PBEsol on HSE06 geometries run on quartz (silica) [P3_221, #154], Ge–Li defect pair (Ge_{Si}–Li_{i}), q = 0, S = 1/2, approximately C1 symmetry (remark: this charge is never the stable one) finished: net unpaired spin on all germanium atoms combined = 0.43 electrons, net unpaired spin on all lithium atoms combined = 0.00 electrons, net unpaired spin on all oxygen atoms combined = 0.54 electrons, net unpaired spin on all silicon atoms combined = 0.02 electrons
RPBE//r²SCAN+rVV10 run on initially bare CoSi2(111), ending in a Si-Co-Si trilayer, after adsorbing 12.8 N per nm², reaction NH3(g) → N(surface) + 3/2 H2(g), 1.10 nm² cell (remark: not checked against measurements; a rebuilt layer, which a real surface needn't reach) finished: cumulative average reaction energy up to this coverage, starting from zero = 0.02 eV
r²SCAN ΔSCF on r²SCAN+rVV10 geometries run on hydroxylated m-HfO2(-111) slab with 2.3 singly coordinated and 2.3 bridge-bonded OH groups per nm² of surface, C atom (in C3H7AlO; bonded to H, O and 2 C) of the adsorbed product of the step O-H* + O-AlMe(OiPr)* → (O)2Al(OiPr)* + CH4 (earlier: AlMe2(OiPr) monomer binds at O-H and loses Me as CH4), surface coverage 0.76 nm⁻² (remark: not checked against measurements; the product may have lower forms) finished: C 1s binding energy shift relative to C bonded to H, O and 2 C in gas-phase AlMe2(OiPr) = -0.42 eV, initial-state part of the C 1s shift (relative to C bonded to H, O and 2 C in gaseous AlMe2(OiPr)) = 0.66 eV, final-state effect on the C 1s binding-energy shift with respect to C bonded to H, O and 2 C in gaseous dimethylaluminum isopropoxide = -1.08 eV
r²SCAN+rVV10//rev-vdW-DF2 run on reaction Ni(Me-amd)2* + H* → Ni(Me-amd)* + HMe-amd* on Al-terminated NiAl(100), HMe-amd: N,N'-dimethylacetamidine, Me-amd: N,N'-dimethylacetamidinate (remark: this method puts whole depositions too far uphill) finished: reaction energy for separately adsorbed reactants and products = -0.56 eV
harmonic transition-state theory on RPBE//rev-vdW-DF2 run on elementary step CH3CH2OH* → CH2CH2OH* + H* on EtCp-covered Mo(110) (2.3 EtCp nm⁻²), 1.75 nm² surface supercell (remark: the reactant is unbound in this method, so this means little) finished: base-10 logarithm of the forward reaction rate constant in s⁻¹ at 200 °C = -2.2, base-10 logarithm of the forward reaction rate constant in s⁻¹ at 300 °C = 0.1, base-10 logarithm of the forward reaction rate constant in s⁻¹ at 400 °C = 1.7
r2SCAN run on 3C-silicon carbide, Cu substituting for Si (Cu_{Si}), q = -1, 2 unpaired spins (remark: rough, as its electronic state depends on the k-points) finished: Cu displacement from the ideal lattice site = 0.05 Å
HSE06-D3(BJ)//r²SCAN+rVV10 run on amorphous Si2N2O with 1.7 NH2, 3.4 OH and 3.4 NH per nm², etch step (*N)(*O)2Si(NH2) + HCl(g) → (*N)(*O)SiCl(NH2) + *OH (HCl breaking the Si-O back bond), at the Si that starts bonded to O at 1.63, O at 1.64, N at 1.71 and N at 1.72 Å, whose 1.63 Å bond breaks, 1.18 nm² cell (remark: not checked against measurements; a proton is already shared or passed in the adsorbed state; one patch of a glass that a learned potential made; one site of one small amorphous model; the surface is metastable, as it has a lower form) finished: energy of adsorption before reaction (negative = favourable) = -0.84 eV
r2SCAN run on monoclinic zirconia, Mg–N defect pair (Mg_{Zr}–N_{O}), charge +3, at a 3-fold site of O, C1 symmetry, local vibrational mode: the 2nd highest of 3, mainly a stretch of O-N (remark: its lab check passed, but had no case like this) finished: isotopic shift in harmonic frequency on replacing the defect's ¹⁴N with ¹⁵N = -25.2 1/cm, ¹⁶O → ¹⁸O isotope shift of the harmonic frequency for an O atom 1.27 Å from the defect N atom = -21.0 1/cm
HSE06 run on wurtzite AlN [P63mc], O on N's site next to Si on Al's site, charge -1, spin 1/2, about Cs symmetry, nucleus: O with 3 Al at 1.75 to 1.82 Å, part of the defect, 2.73 Å from the atom with the most spin finished: ¹⁷O HFC principal value Aii (lowest in magnitude) = -1.06 MHz, oxygen-17 hyperfine interaction tensor eigenvalue with the middle absolute value = 9.59 MHz, largest-magnitude principal value of the ¹⁷O hyperfine tensor = 11.6 MHz, core-polarisation term of the isotropic ¹⁷O HFCC = 2.26 MHz
r²SCAN molecular dynamics run on initially clean buckled-dimer Si(100)-p(2×2) with 10.2 Cl atoms added per nm², one impact of a neutral 5 eV H atom, normal incidence, aimed 0.1 Å from the highest Si atom, on a line passing 1.85 Å from an Cl 1.0 Å above the top and 0.10 Å from an Si at the top, slab at 0 K, depths below the host's highest atom, negative above it (remark: one trajectory, not a mean) finished: projectile kinetic energy at 13.1 fs = 3.97 eV, projectile kinetic energy at 15.3 fs = 4.39 eV, projectile kinetic energy at 17.5 fs = 4.50 eV
r²SCAN on r²SCAN+rVV10 geometries run on amorphous Na2Si2O5, reaction Na-O + NH3 → Na-NH2 + H-O of one molecule with one Na-O bond, at one 2.28 Å bond picked as typical, with the attacked Na bonded to 5 O, and the leaving O to 1 Si and 3 Na at angles of 86°, 99° and 134° to the bond (remark: barely checked against measurements; a learned potential made the glass; other bonds change too; probably about 0.2 eV too low, to judge by coupled cluster on molecules; the search is unsure in glasses with a metal; includes the molecule's move from another atom, where it may react more easily) finished: E_act with respect to the molecule's most favorable state next to the bond = 1.60 eV
r²SCAN+rVV10 run on P2O5-SiO2 glass with an atomic ratio Si:P of 8:1 (model composition Si32P4O74), reaction P-O + H2S → P-SH + H-O of one molecule with one P-O bond, one typical site, d(P–O) = 1.56 Å, ∠P–O–Si = 153°, attacked P coordination 4 O, leaving O coordination 1 P + 1 Si (remark: this method missed its lab check on reaction energies; the glass is a bond-switching model) finished: ΔE_rxn (vs. free molecule + empty glass, negative = favourable) = 0.75 eV
r²SCAN+rVV10 run on molybdenum disulfide [P6_3/mmc, #194], 2H, (10-10)[-12-10] shear, all other stress components relaxed (remark: past the first instability in r2SCAN+rVV10) finished: gap between the layers (at 17.5% shear strain) = 3.082 Å, gap between the layers (at 21% shear strain) = 3.063 Å, gap between the layers (at 24.5% shear strain) = 3.015 Å
optB88-vdW//rev-vdW-DF2 run on (CH3)3CNH2* dissociation to CH3C(CH2)(CH3)NH2* + H* on PF3/Ir(111) with 2.9 PF3 species/nm², 1.03 nm² surface supercell (remark: the same calculation in rev-vdW-DF2 missed its lab check on clean surfaces' barriers) finished: activation energy from the adsorbed reactant = 0.97 eV, transition-state energy relative to that on the clean surface, both referenced to the gas phase = -0.01 eV
r²SCAN+rVV10 run on bare Ni(111), surface Ni atom (bonded to 9 Ni, and to C and Co of the adsorbate; 0.1 Å above the adsorbate-free surface's top heavy atom) beside the adsorbed product of the step CoCp(CO)2 → Co(C5H5)(CO)* + CO*, coverage 1.20 per nm² (remark: the product may have lower forms) finished: smallest bond length d(Ni–Ni) = 2.42 Å, largest bond length d(Ni–Ni) = 2.52 Å, Ni–C bond length to the adsorbate = 2.00 Å, Ni–Co bond length to the adsorbate = 2.46 Å
PBE0-D3(BJ) on r²SCAN+rVV10 geometries run on TeO2 (amorphous), reaction Te-O + HF → Te-F + H-O of one molecule with one Te-O bond, one bond selected for low ETS, r = 2.22 Å, CN(attacked Te) = 4 O, CN(leaving O) = 2 Te, θ(Te–O–Te) = 132° (remark: a learned potential made the glass) finished: calculated band gap at Γ of the host cell before the molecule is added = 4.59 eV
r²SCAN+rVV10 run on hydroxylated α-Al2O3(0001) surface (15.3 bridging OH nm⁻²), reaction O-H* + V(NMe2)4 → O-V(NMe2)3* + HNMe2 (first ligand exchange), surface cell area 1.37 nm² finished: ZPE correction to the activation barrier, relative to the adsorbed state = 0.03 eV, ΔZPE of the transition state relative to the separated reactants = 0.04 eV, change in zero-point energy on adsorption, before reaction = 0.01 eV, zero-point vibrational energy (ZPVE) correction to the reaction energy between separated reactants and separated products = -0.03 eV
binary-encounter-Bethe (BEB) theory on G0W0 levels//ωB97X-D3(BJ) run on gaseous Y(SiH3)3, name: tris(silyl)yttrium (remark: not checked against measurements) finished: total EI cross section (70 eV) = 20.4 Å², total EI cross section (100 eV) = 18.7 Å², total EI cross section (200 eV) = 13.5 Å², total EI cross section (500 eV) = 7.42 Å², total EI cross section (1000 eV) = 4.37 Å²
RPBE run on a Ge dangling bond (backed by three Ge) near the interface of GeO2 on Ge(001), 1.5 Å into the Ge from interface 2, total charge 0, reaction: Ge• + HF → Ge-F + H (remark: one path at one site in one model; not checked against measurements) finished: energy of the separated products relative to the separated reactants = 2.22 eV
ωB97M-V//ωB97X-D3(BJ) run on gaseous Sn(OH)(iPr-amd), name: (N,N'-diisopropylacetamidinato)(hydroxo)tin (remark: not checked against measurements; the ion is at best metastable; a dipole-bound anion wouldn't show in this basis) finished: electron affinity (adiabatic) = -0.05 eV
LAK on r²SCAN geometries run on amorphous indium-gallium oxide (2:1 In:Ga), Ga atom (bonded to 4 O at 1.80 to 1.90 Å) (the lower in coupling of 2 such), melt-quench model no. 4, without defects (remark: such values missed their lab check; a learned potential made the glass) finished: ⁷¹Ga quadrupole coupling constant (C_Q) = -18.4 MHz
LAK with a full core hole on r²SCAN geometries run on amorphous In-Ga-Zn-O (In:Ga:Zn = 2:1:3), mean spectrum of 8 random O atoms, defect-free, melt-quenched sample 7, broadened by 1 eV, energy scale aligned to the experimental peak of ZnO (remark: such values missed their lab check; a learned potential made the glass) finished: O K-edge absorption onset at a cross section of 0.25 Mb = 531.92 eV, absorption-weighted mean photon energy ⟨E⟩ at the O K edge from 528 to 548 eV = 538.41 eV, oxygen K-shell absorption peak energy Ep (only peak) = 534.8 eV
rev-vdW-DF2 with HSE06 band edges run on ferroelectric lithium tantalate, Fe substituting for Li (Fe_{Li}), using elemental reference phases for the atomic chemical potentials (remark: not checked against measurements) finished: ΔHf (EF = E_VBM + Eg/2) = 1.93 eV, favoured charge state with the Fermi energy at the middle of the band gap = 2 e
DD-r²SCAN run on tetragonal rutile tin dioxide, F–Zn defect pair (F_{O}–Zn_{Sn}), charge-state-specific ground-state geometry (remark: not checked against measurements) finished: (0/−) charge transition level above the VBM = 1.62 eV, rate of change with pressure of ET − EV for the (0/-1) level = -3 meV/GPa, pressure coefficient of the energy separation from the (0/-1) level up to the CBM = 57 meV/GPa
ωB97M-V//ωB97X-D3(BJ) run on Co(tmeda)Cl2 + Cl → Co(CH3N(CH3)CH2CHN(CH3)CH3)Cl2 + HCl in the gas phase, tmeda: tetramethylethylenediamine (remark: this method missed its lab check on transition metals' reaction enthalpies; spin-contaminated) finished: ΔHr(T = 298 K) = -35.1 kJ mol⁻¹, ΔG_rxn (100 °C, 1 bar) = -49.8 kJ mol⁻¹, ΔG_rxn (200 °C, 1 bar) = -53.5 kJ mol⁻¹, ΔG_rxn (300 °C, 1 bar) = -57.2 kJ mol⁻¹, ΔG_rxn (400 °C, 1 bar) = -60.8 kJ mol⁻¹
r²SCAN-D4/SMD//B3LYP-D4 run on acid-promoted Hf-O bond hydrolysis of Hf(OH)3-OSi(OH)3 by H3O⁺ in aqueous solution (cluster model of Hf silicate), hydrolysis in 1 M etchant with 3 extra explicit solvent waters (remark: this method missed its lab check; the change with temperature is unreliable; the metal has fewer neighbors than in many solids, so may react far more easily than its film; the metal may hold too few waters; ωB97M-V's barriers on metals are below measured ones; forms with a further bridge, which can be much lower, were left out) finished: log₁₀(k_TST/s⁻¹) per bond (80 °C, [etchant] = 1 M) = 4.9, log₁₀(k_TST/s⁻¹) per bond (160 °C, [etchant] = 1 M) = 6.1
r²SCAN with semicore states run on amorphous Ga-Zn oxide (Ga:Zn = 1:2), O atom (bonded to 1 Ga and 2 Zn at 1.83 to 1.94 Å), defect-free, quenched sample 6 (remark: such values missed their lab check; a learned potential made the glass) finished: ¹⁷O quadrupole coupling C_Q (eQV_zz/h) = 4.54 MHz
LAK on r²SCAN geometries run on a-In2O3, In atom (bonded to 5 O at 2.04 to 2.20 Å), melt-quench model no. 7, without defects (remark: such values missed their lab check, which had only other elements; a learned potential made the glass) finished: indium-115 quadrupolar coupling C_Q = 107 MHz
r²SCAN+rVV10//rev-vdW-DF2 run on dissociation of adsorbed N2H4 into adsorbed NH2NH and H on Ru(10-15) with 1.8 preadsorbed ethylbenzene molecules per nm², 1.69 nm² cell, PhEt: ethylbenzene (remark: the same calculation in rev-vdW-DF2 missed its lab check on clean surfaces' barriers) finished: activation energy from the adsorbed reactant = 0.71 eV, activation barrier for the back reaction starting from separately adsorbed products = 1.65 eV
HSE06 run on interstitially incorporated O close to where the Al2O3 film meets the 4H-SiC(0001) substrate, 4H-SiC (000-1) C-face/Al2O3, interface 2, 5.0 Å into the 4H-SiC, charge +2 bonded to 1 C and 2 Si, charge -2 bonded to 3 Si (remark: one site in one model) finished: net spin magnetic moment in charge state +2 = 0.00 μ_B, nearest-neighbor distance of the O atom, to C, charge state +2 = 1.317 Å, net atomic charge on the O atom from IAO population analysis, charge state +2 = -0.49 e
RPBE//rev-vdW-DF2 run on the reaction Rh(C2H4)2(Cp)* → Rh(C2H4)2* + (Cp)* on Rh(211) precovered with 1.7 (Cp) per nm², 1.78 nm² cell (remark: the saddle has no imaginary mode on a rigid slab; the search may have missed a lower arrangement of the layer; the saddle is mainly another motion than the bond's breaking; the top lies below the separated reactants or products) finished: transition-state energy referenced to the vapour-phase reactant = 0.71 eV
optB88-vdW//rev-vdW-DF2 run on RhCl2* dissociation to RhCl* and Cl* on the Al/Rh-terminated RhAl(110) surface at a preadsorbed I coverage of 4.9 nm⁻², 1.01 nm² surface supercell (remark: the same calculation in rev-vdW-DF2 missed its lab check on clean surfaces' barriers; the saddle has no imaginary mode on a rigid slab) finished: activation energy from the adsorbed reactant = 0.27 eV, activation barrier for the back reaction starting from separately adsorbed products = 0.75 eV, transition-state energy relative to that on the clean surface, both referenced to the gas phase = 0.84 eV